First-principles data

At the MACE-MPA-0 (machine-learned potential) level, Au3 Nb2 Ta1 in P4/mmm shows a lowest q = 0 optical phonon frequency ν_opt (minus sign if imaginary) of 59.38 1/cm.

According to PET-OMat-S (machine-learned potential), Lu3 S8 Y1 in P1 has a lowest q = 0 optical phonon frequency ν_opt (minus sign if imaginary) of 62.63 1/cm.